Computed values

crystal & case & method & shortest bond length Si-Si [Å] & longest bond length Si-Si [Å] & bond length Si-N (to the adsorbate) [Å] \\
\hline
unpassivated silicon (100) in the p(2×2) tilted-dimer structure & surface Si atom (bonded to 3 Si, and to N of the adsorbate; 0.4 Å below the adsorbate-free surface's top heavy atom) beside intact adsorbed HNEtMe, coverage 0.85 per nm² & r2SCAN+rVV10 & 2.36 & 2.41 & 1.94 \\